{"compound": "amorphous La43Zr38Hf19 oxide", "method": "r2SCAN with HSE06's shift", "remark": "a learned potential made the glass", "calculated optical gap E_opt from Tauc extrapolation [eV]": 5.189, "n(633 nm)": 2.096}
{"compound": "amorphous ZrSiO (atomic ratio Zr:Si:O = 16.7:16.7:66.7)", "system": "vacancy on the O site, mean over sites", "method": "DFT-r2SCAN", "remark": "the same calculation in HSE06 failed its lab check; a learned potential made the glass", "transition level ε(+1/+2) measured from the VBM [eV]": 3.45, "transition level ε(0/+1) measured from the VBM [eV]": 2.97, "transition level ε(-1/0) measured from the VBM [eV]": 4.22, "transition level ε(-2/-1) measured from the VBM [eV]": 4.27, "transition level ε(0/+2) measured from the VBM [eV]": 3.21, "transition level ε(-2/0) measured from the VBM [eV]": 4.24}